Calculated properties

organosilicate glass (SiCOH) in porous form (methyl:Si = 2:3, cell formula Si27C18O45H54), reaction Si-O + HCl → Si-Cl + H-O of one molecule with one Si-O bond, state: reactant complex, site: one bond picked for low ETS, r = 1.63 Å, attacked Si coordination: 3 O + 1 C, leaving O coordination: 2 Si at 144° to the bond | r²SCAN+rVV10 (remark: the glass is a bond-switching model) | distance from the attacked Si to the leaving O: 1.63 Å | distance from the attacked Si to the molecule's Cl: 4.15 Å | distance from the molecule's Cl to the transferred H: 1.30 Å | distance from the leaving O to the transferred H: 4.58 Å